Computed values

According to transition-state theory on HSE06-D3(BJ)//r2SCAN+rVV10, RuO4 adsorbed on Si-H-terminated α-cristobalite SiO<sub>2</sub>(101) (4.9 groups/nm²) (in-plane cell area 1.63 nm²) (remark: not checked against measurements; a lower, reacted state exists) has a Arrhenius activation energy of molecular desorption (250 °C) of 0.27 eV, a log10 of the rate constant of molecular desorption in s⁻¹ (150 °C) of 11.7, a log10 of the rate constant of molecular desorption in s⁻¹ (250 °C) of 12.4, a log10 of the rate constant of molecular desorption in s⁻¹ (350 °C) of 12.8 and a log10 of the rate constant of molecular desorption in s⁻¹ (450 °C) of 13.1. At the transition-state theory on rev-vdW-DF2//r2SCAN+rVV10 level, the reaction Ge-H* + MoO2Cl2 → Ge-MoO2Cl* + HCl on Si<sub>0.5</sub>Ge<sub>0.5</sub>(100) surface in which each Si–Ge dimer has OH on Si and H on Ge, with the OH alternating between the two sides of the row (cell footprint 1.22 nm², gas pressure set to 10 Pa) (remark: this method missed its lab check on sticking probabilities; a lower path may exist; a lower, reacted state exists; one random arrangement of the alloy; with estimated vibrations) shows a log10 of the rate constant of the reaction from the adsorbed state in s⁻¹ (250 °C) of 3.8. At the transition-state theory on HSE06-D3(BJ)//r2SCAN+rVV10 level, the reaction MoF6 → MoF5* + F* on bare amorphous HfO2 (1.19 nm² cell, gas at 10 Pa) (remark: r2SCAN+rVV10 missed its lab check on sticking probabilities; a higher saddle may lie on the way; a lower, reacted state exists; an upper limit; includes a rearrangement of the surface; no saddle was found; one patch of a glass that a learned potential made) shows a log10 of the net rate per site in s⁻¹, ignoring competing reactions (150 °C) of 4.2, a log10 of the net rate per site in s⁻¹, ignoring competing reactions (250 °C) of 4.2, a log10 of the net rate per site in s⁻¹, ignoring competing reactions (350 °C) of 4.2 and a log10 of the net rate per site in s⁻¹, ignoring competing reactions (450 °C) of 4.1. According to transition-state theory on optB88-vdW//r2SCAN+rVV10, the reaction [C4H9O3P]H* + MoO2Cl2 → [C4H9O3P]MoO2Cl* + HCl at a full inhibitor layer of butylphosphonic acid (bound by BuPO3H2 → PC4H10O3* + ½ H2; 4.8 per nm²) on clean platinum (111) surface (cell footprint 1.67 nm², gas pressure set to 10 Pa) (remark: not checked against measurements; with estimated vibrations) has a Arrhenius activation energy of the reaction from the adsorbed state (400 °C) of 0.88 eV, a log10 of the rate constant of the reaction from the adsorbed state in s⁻¹ (400 °C) of 6.6 and a log10 of the reaction probability per collision (400 °C) of -5.9. At the transition-state theory on r2SCAN+rVV10 level, bis(ethylbenzene)molybdenum adsorbed on Si(100)-(2×1), with one Cl on each dimer atom (1.18 nm² cell, gas at 10 Pa) (remark: not checked against measurements; a structure isn't fully relaxed; an electron probably moves on adsorption) shows a log10 of the equilibrium fractional coverage by the intact molecule, ignoring reactions (250 °C) of -4.3. According to r2SCAN+rVV10, the reaction CoCp2 → Co(C5H5)* + C5H5* (CoCp2 = bis(cyclopentadienyl)cobalt) on pristine (100) surface of TiN (in-plane cell area 1.16 nm²) (remark: not checked against measurements; a structure isn't fully relaxed) has a reaction energy (from the separated reactants to the adsorbed products, with the surface annealed) of -2.70 eV. At the transition-state theory on rev-vdW-DF2//r2SCAN+rVV10 level, tricarbonyl(trimethylenemethane)ruthenium adsorbed on a full inhibitor layer of acetone (bound by acetone → C3H5O* + ½ H2; 4.4 per nm²) on clean ruthenium (0001) surface (cell footprint 1.57 nm², gas pressure set to 10 Pa) (remark: not checked against measurements; it binds more strongly between the inhibitors; rates may be too high at low temperature; with estimated vibrations) shows a log10 of the equilibrium fractional coverage by the intact molecule, ignoring reactions (250 °C) of -8.6. At the transition-state theory on r2SCAN+rVV10 level, the reaction O-H* + Mo(C6H6)2 → O-Mo(C6H6)(C6H6·H)* on (0001) surface of wurtzite CoO bearing 5.7 bridging OH groups per square nanometre, representing cobalt native oxide (cell footprint 1.40 nm², gas pressure set to 10 Pa) (remark: this method missed its lab check on sticking probabilities; a lower path may exist; a structure isn't fully relaxed; the product can fall back, so it assumes a further step that takes 1 s; with estimated vibrations) shows a log10 of the net rate per site in s⁻¹, ignoring competing reactions (150 °C) of -9.8, a log10 of the net rate per site in s⁻¹, ignoring competing reactions (250 °C) of -10.2, a log10 of the net rate per site in s⁻¹, ignoring competing reactions (350 °C) of -10.6 and a log10 of the net rate per site in s⁻¹, ignoring competing reactions (450 °C) of -10.9. At the transition-state theory on rev-vdW-DF2//r2SCAN+rVV10 level, the reaction MoO2Cl2 → MoO2Cl* + Cl* at a full inhibitor layer of iodoethane (bound by EtI → C2H5* + I*; 2.6 per nm²), less one molecule per cell, on clean molybdenum (110) surface (cell footprint 1.54 nm², gas pressure set to 10 Pa) (remark: not checked against measurements; an upper limit; the inhibitors move aside, over an unknown barrier; with estimated vibrations) shows a log10 of the reaction probability per collision (400 °C) of 0.0. At the transition-state theory on rev-vdW-DF2//r2SCAN+rVV10 level, MoOF4 adsorbed on a full inhibitor layer of aniline (bound by aniline → C6H6N* + ½ H2; 2.7 per nm²), less one molecule per cell, on bare W(110) (1.48 nm² cell) (remark: not checked against measurements; with estimated vibrations) shows a Arrhenius activation energy of molecular desorption (400 °C) of 3.79 eV, a log10 of the rate constant of molecular desorption in s⁻¹ (250 °C) of -18.0, a log10 of the rate constant of molecular desorption in s⁻¹ (400 °C) of -9.9 and a log10 of the rate constant of molecular desorption in s⁻¹ (550 °C) of -4.7. At the transition-state theory on r2SCAN+rVV10 level, the reaction MoO2Br* + H2 → MoHO2* + HBr on AlN(0001) with 0.75 ML NH<sub>2</sub> and 0.25 ML NH<sub>3</sub> on the surface Al atoms, after the reaction N-H* + MoO<sub>2</sub>Br<sub>2</sub> → N-MoO<sub>2</sub>Br* + HBr (cell footprint 1.00 nm², gas pressure set to 10 Pa) (remark: not checked against measurements; an unconfirmed saddle; the adsorbed by-product has given its proton to another atom; the polar slab has an unscreened field; the precursor's own reaction is doubtful; with estimated vibrations) shows a log10 of the net rate per site in s⁻¹, ignoring competing reactions (150 °C) of -13.6, a log10 of the net rate per site in s⁻¹, ignoring competing reactions (250 °C) of -10.3, a log10 of the net rate per site in s⁻¹, ignoring competing reactions (350 °C) of -8.0 and a log10 of the net rate per site in s⁻¹, ignoring competing reactions (450 °C) of -6.3. At the r2SCAN+rVV10 level, H2 adsorbed on β-Si3N4(0001) with 6.0 OH and 6.0 NH per nm², carrying the product of O-H* + Ru(PhEt)(Et-chd) → O-Ru(PhEt)(Et-chd·H)* (in-plane cell area 1.50 nm²) (remark: the slab has a lower form) shows a shortest distance from the molecule's H to the surface's O of 2.59 Å and a net Bader charge of the adsorbed molecule of 0.00 e. At the rev-vdW-DF2//r2SCAN+rVV10 level, the reaction O-H* + Hf(NMe2)4 → O-Hf(NMe2)3* + HNMe2 (with further changes of bonds; Hf(NMe2)4 = tetrakis(dimethylamido)hafnium) on GaN(0001) with every outermost Ga atom capped, 75% by OH and 25% by H<sub>2</sub>O (in-plane cell area 1.05 nm²) (remark: r2SCAN+rVV10 missed its lab check on barriers; a lower path may exist; the polar slab has an unscreened field; the slab has a lower form) shows a transition-state energy (relative to the separated reactants) of -0.49 eV. According to transition-state theory on rev-vdW-DF2//r2SCAN+rVV10, the reaction Ru(tmm)(CO)3 → Ru(tmm)(CO)2* + CO (Ru(tmm)(CO)3 = tricarbonyl(trimethylenemethane)ruthenium) at a full inhibitor layer of aniline (bound by aniline → aniline*; 0.9 per nm²) on amorphous Al2O3 with 7.2 F per nm² (1.11 nm² cell, gas at 10 Pa) (remark: not checked against measurements; an unconfirmed saddle; one patch of a glass that a learned potential made; the slab has a lower form; with estimated vibrations) has a log10 of the net rate per site in s⁻¹, ignoring competing reactions (150 °C) of -16.4, a log10 of the net rate per site in s⁻¹, ignoring competing reactions (250 °C) of -13.4 and a log10 of the net rate per site in s⁻¹, ignoring competing reactions (350 °C) of -11.4. At the transition-state theory on optB88-vdW//r2SCAN+rVV10 level, the reaction Ru(dmpd)2 → Ru(dmpd)* + dmpd* (Ru(dmpd)2 = bis(2,4-dimethylpentadienyl)ruthenium) at a full inhibitor layer of butanethiol (bound by BuSH → C4H9S* + ½ H2; 6.1 per nm²), less one molecule per cell, on bare Cu(111) (1.48 nm² cell, gas at 10 Pa) (remark: not checked against measurements; a surface atom is drawn up, over an unknown barrier; from a constrained structure, not a true saddle; its electronic state is in doubt; with estimated vibrations) shows a log10 of the rate constant of the reaction from the adsorbed state in s⁻¹ (250 °C) of -31.2. At the r2SCAN+rVV10 level, the reaction C6H11* + H2 → C6H12 + H* at a full inhibitor layer of 3-hexyne (bound by hexyne + H* → C6H11*; 2.7 per nm²) on model native oxide of W: a-WO<sub>3</sub>, 4.1 OH nm⁻² (in-plane cell area 1.46 nm²) (remark: this method missed its lab check on layers' densities and losses; an approximate top, which may be no true saddle; one patch of a glass that a learned potential made) shows an activation barrier (from the adsorbed state) of 2.74 eV and a transition-state energy (relative to the separated reactants) of 2.67 eV.